Task: estimate the r2SCAN+rVV10 result for a shorted metal/AlN/metal structure ((0001)-oriented wurtzite film, Ru(0001) electrodes) (8 cation planes thick, hcp Ru strained to fit the film, abrupt single-domain model, with 1/3 N added for each outermost cation at its top interface, polarized toward the top interface, at the interface that the polarization points away from) (remark: not checked against measurements).
Answer: height of the first electrode layer above the film's outermost cations 2.64 Å, corrugation of the electrode plane nearest the film 0.07 Å, areal Bader charge density of the nearer half of the electrode 2.94 e/nm², mean QTAIM charge of the outermost N atoms in the film -2.08 e and maximum protrusion of film nitrogen beyond the film's outermost cations 0.58 Å

Task: estimate the r2SCAN+rVV10 result for (001)-oriented polar orthorhombic Hf0.5Zr0.5O2 (space group Pca2_1) between short-circuited (110)-oriented tungsten electrodes (8 cation planes thick, ordered alloy, bcc W strained to fit the film, abrupt single-domain model, polarization counted from cubic fluorite, with Sc in place of all the outermost cations and 1/2 O removed for each outermost cation at its top interface, polarized toward the top interface, at the interface that the polarization points away from) (remark: not checked against measurements; the film became distorted at an interface).
Answer: height of the first electrode layer above the film's outermost cations 2.77 Å, corrugation of the electrode plane nearest the film 0.24 Å, areal Bader charge density of the nearer half of the electrode 3.05 e/nm², mean QTAIM charge of the outermost O atoms in the film -1.26 e and maximum protrusion of film oxygen beyond the film's outermost cations 1.45 Å

Q: What does r2SCAN+rVV10 give for a shorted capacitor of wurtzite Al0.67Sc0.33N (0001) between Ru(0001) electrodes (8 cation planes thick, ordered alloy with zigzag chains of the rarer cation, hcp Ru strained to fit the film, abrupt single-domain model, with 1/3 N removed for each outermost cation at its top interface, polarized away from the top interface, at the interface that the polarization points away from) (remark: not checked against measurements)?
A: The height of the first electrode layer above the film's outermost cations is 2.32 Å, the corrugation of the electrode plane nearest the film is 0.41 Å, the areal Bader charge density of the nearer half of the electrode is -2.92 e/nm², the mean QTAIM charge of the outermost N atoms in the film is -1.92 e and the maximum protrusion of film nitrogen beyond the film's outermost cations is 0.70 Å.

Q: What does r2SCAN+rVV10 give for (001)-oriented polar orthorhombic ZrO2 (space group Pca2_1) between short-circuited (110)-oriented molybdenum electrodes (8 cation planes thick, bcc Mo strained to fit the film, abrupt single-domain model, polarization counted from cubic fluorite, with 1/2 O removed and 1/2 N added for each outermost cation at its top interface, polarized toward the top interface, at the interface that the polarization points toward) (remark: not checked against measurements; the film reconstructed here)?
A: The height of the first electrode layer above the film's outermost cations is 2.54 Å, the corrugation of the electrode plane nearest the film is 0.38 Å, the areal Bader charge density of the nearer half of the electrode is 2.36 e/nm², the mean QTAIM charge of the outermost N atoms in the film is -1.53 e, the mean QTAIM charge of the outermost O atoms in the film is -1.27 e and the maximum protrusion of film nitrogen beyond the film's outermost cations is 1.19 Å.

Q: What does r2SCAN+rVV10 give for a short-circuited TiN(111)/ZrO2(001)/TiN(111) capacitor with a polar Pca2_1 film and Ti-terminated electrodes (8 cation planes thick, rock-salt TiN strained to fit the film, abrupt single-domain model, polarization counted from cubic fluorite, with 1/2 O removed and 1/2 N added for each outermost cation at its top interface, polarized away from the top interface, at the interface that the polarization points toward) (remark: not checked against measurements; the film reconstructed here)?
A: The height of the first electrode layer above the film's outermost cations is 2.60 Å, the corrugation of the electrode plane nearest the film is 0.29 Å, the areal Bader charge density of the nearer half of the electrode is 5.71 e/nm², the mean QTAIM charge of the outermost O atoms in the film is -1.42 e and the maximum protrusion of film oxygen beyond the film's outermost cations is 1.53 Å.

Q: What does r2SCAN+rVV10 give for ferroelectric orthorhombic (Pca2_1) Hf0.5Zr0.5O2(111) sandwiched between short-circuited Rh(111) electrodes (6 cation planes thick, ordered alloy, fcc Rh strained to fit the film, abrupt single-domain model, polarization counted from cubic fluorite, with 1 O removed for each outermost cation at its top interface, polarized toward the top interface, at the interface that the polarization points toward) (remark: not checked against measurements)?
A: The height of the first electrode layer above the film's outermost cations is 2.16 Å, the corrugation of the electrode plane nearest the film is 0.41 Å and the areal Bader charge density of the nearer half of the electrode is -7.47 e/nm².

Q: What does r2SCAN+rVV10 give for (001)-oriented polar orthorhombic Hf0.5Zr0.5O2 (space group Pca2_1) between short-circuited (110)-oriented molybdenum electrodes (8 cation planes thick, ordered alloy, bcc Mo strained to fit the film, abrupt single-domain model, polarization counted from cubic fluorite, with Pt in place of the metal of the electrode's first plane at its top interface, polarized toward the top interface, at the interface that the polarization points toward) (remark: not checked against measurements; an electrode reconstructed; the film reconstructed here)?
A: The height of the first electrode layer above the film's outermost cations is 2.57 Å, the corrugation of the electrode plane nearest the film is 0.10 Å, the areal Bader charge density of the nearer half of the electrode is -2.75 e/nm², the mean QTAIM charge of the outermost O atoms in the film is -1.25 e and the maximum protrusion of film oxygen beyond the film's outermost cations is 0.37 Å.

Q: What does r2SCAN+rVV10 give for the V(001)/P4mm-BaTiO3(001)/V(001) junction in short circuit (17 cation planes thick, ending in BaO, bcc V strained to fit the film, started as one domain, polarity named as it started, at the interface that the polarization points toward) (remark: not checked against measurements; the electrode is strained by up to 5.9%; the film split into two opposed domains, so its polarization and field are only means)?
A: The height of the first electrode layer above the film's outermost cations is 2.61 Å, the corrugation of the electrode plane nearest the film is 0.55 Å, the areal Bader charge density of the nearer half of the electrode is 2.21 e/nm², the mean QTAIM charge of the outermost O atoms in the film is -1.30 e and the maximum protrusion of film oxygen beyond the film's outermost cations is 0.52 Å.

Q: What does r2SCAN+rVV10 give for a short-circuited Pt(111)/wurtzite Al0.67Sc0.33N(0001)/Pt(111) capacitor (8 cation planes thick, ordered alloy with zigzag chains of the rarer cation, fcc Pt strained to fit the film, abrupt single-domain model, with Nb in place of the metal of the electrode's first plane at its top interface, polarized toward the top interface, at the interface that the polarization points away from) (remark: not checked against measurements; an electrode reconstructed)?
A: The height of the first electrode layer above the film's outermost cations is 2.57 Å, the corrugation of the electrode plane nearest the film is 0.40 Å, the areal Bader charge density of the nearer half of the electrode is 0.17 e/nm², the mean QTAIM charge of the outermost N atoms in the film is -1.82 e and the maximum protrusion of film nitrogen beyond the film's outermost cations is 0.49 Å.

Task: estimate the r2SCAN+rVV10 result for a shorted capacitor of polar (Pca21) Hf0.5Zr0.5O2 (001) on Ti-ended TiN(111) and under Al(111) (8 cation planes thick, ordered alloy, rock-salt TiN and fcc Al strained to fit the film, abrupt single-domain model, polarization counted from cubic fluorite, polarized away from the top interface, at the interface that the polarization points away from) (remark: not checked against measurements; the top electrode is strained by up to 6.9%; an electrode reconstructed; the film became distorted at an interface).
Answer: height of the first electrode layer above the film's outermost cations 3.05 Å, corrugation of the electrode plane nearest the film 0.22 Å, areal Bader charge density of the nearer half of the electrode 3.63 e/nm², mean QTAIM charge of the outermost O atoms in the film -1.46 e and maximum protrusion of film oxygen beyond the film's outermost cations 1.20 Å

Task: estimate the r2SCAN+rVV10 result for a shorted capacitor of wurtzite Al0.67Sc0.33N (0001) on Mo(110) and under W(110) (8 cation planes thick, ordered alloy with zigzag chains of the rarer cation, bcc Mo and bcc W strained to fit the film, abrupt single-domain model, polarized away from the top interface, at the interface that the polarization points toward) (remark: not checked against measurements).
Answer: height of the first electrode layer above the film's outermost cations 2.58 Å, corrugation of the electrode plane nearest the film 0.38 Å, areal Bader charge density of the nearer half of the electrode -3.28 e/nm², mean QTAIM charge of the outermost N atoms in the film -2.21 e and maximum protrusion of film nitrogen beyond the film's outermost cations -0.34 Å

Q: What does r2SCAN+rVV10 give for the Pt(001)/P4mm-BaTiO3(001)/Pt(001) junction in short circuit (17 cation planes thick, ending in TiO2, fcc Pt strained to fit the film, abrupt single-domain model, with Hf in place of all the outermost cations at its top interface, polarized toward the top interface, reached by spontaneous reversal from the opposite polarity, at the interface that the polarization points toward) (remark: not checked against measurements)?
A: The height of the first electrode layer above the film's outermost cations is 2.15 Å, the corrugation of the electrode plane nearest the film is 0.00 Å, the areal Bader charge density of the nearer half of the electrode is -2.00 e/nm², the mean QTAIM charge of the outermost O atoms in the film is -1.24 e and the maximum protrusion of film oxygen beyond the film's outermost cations is -0.34 Å.

Q: What does r2SCAN+rVV10 give for a short-circuited RhAl(001)/Ga0.67Sc0.33N(0001)/RhAl(001) capacitor with a wurtzite film and Rh-terminated electrodes (8 cation planes thick, ordered alloy with zigzag chains of the rarer cation, CsCl-type RhAl strained to fit the film, abrupt single-domain model, at the interface that the polarization points away from) (remark: not checked against measurements)?
A: The height of the first electrode layer above the film's outermost cations is 2.52 Å, the corrugation of the electrode plane nearest the film is 0.16 Å, the areal Bader charge density of the nearer half of the electrode is 1.91 e/nm², the mean QTAIM charge of the outermost N atoms in the film is -1.49 e and the maximum protrusion of film nitrogen beyond the film's outermost cations is 0.76 Å.

Q: What does r2SCAN+rVV10 give for ferroelectric orthorhombic (Pca2_1) Hf0.5Zr0.5O2(111) sandwiched between short-circuited Pt(111) electrodes (6 cation planes thick, ordered alloy, fcc Pt strained to fit the film, abrupt single-domain model, polarization counted from cubic fluorite, with 1/2 O removed for each outermost cation at its top interface, polarized toward the top interface, at the interface that the polarization points away from) (remark: not checked against measurements; an electrode reconstructed)?
A: The height of the first electrode layer above the film's outermost cations is 3.02 Å, the corrugation of the electrode plane nearest the film is 0.14 Å, the areal Bader charge density of the nearer half of the electrode is 0.37 e/nm², the mean QTAIM charge of the outermost O atoms in the film is -1.21 e and the maximum protrusion of film oxygen beyond the film's outermost cations is 1.08 Å.

Task: estimate the r2SCAN+rVV10 result for a short-circuited capacitor of wurtzite Al0.67Sc0.33N (0001) between a Pt(111) bottom electrode and an Au(111) top electrode (8 cation planes thick, ordered alloy with zigzag chains of the rarer cation, fcc Pt and fcc Au strained to fit the film, abrupt single-domain model, polarized toward the top interface, at the interface that the polarization points away from) (remark: not checked against measurements).
Answer: height of the first electrode layer above the film's outermost cations 2.56 Å, corrugation of the electrode plane nearest the film 0.40 Å, areal Bader charge density of the nearer half of the electrode 0.47 e/nm², mean QTAIM charge of the outermost N atoms in the film -1.84 e and maximum protrusion of film nitrogen beyond the film's outermost cations 0.49 Å

Q: What does r2SCAN+rVV10 give for a short-circuited TaN(111)/Hf0.5Zr0.5O2(001)/TaN(111) capacitor with a polar Pca2_1 film and Ta-terminated electrodes (8 cation planes thick, ordered alloy, rock-salt TaN strained to fit the film, abrupt single-domain model, polarization counted from cubic fluorite, with 1/2 F added for each outermost cation at its top interface, polarized toward the top interface, at the interface that the polarization points away from) (remark: not checked against measurements; an electrode reconstructed)?
A: The height of the first electrode layer above the film's outermost cations is 2.80 Å, the corrugation of the electrode plane nearest the film is 0.12 Å, the areal Bader charge density of the nearer half of the electrode is 4.95 e/nm², the mean QTAIM charge of the outermost O atoms in the film is -1.35 e and the maximum protrusion of film oxygen beyond the film's outermost cations is 1.58 Å.